First-principles data

r²SCAN+D3(BJ) predicts that W3NbSe3Te5 (Pm, monoclinic) has a volume per atom of 24.1 A^3/atom.

PET-OMAD-S (machine-learned potential) gives InAl3Sb4 (indium aluminum antimonide) (Amm2, orthorhombic) (ε_[001] = +2%, uniaxial) a volume per atom of 30.6 A^3/atom.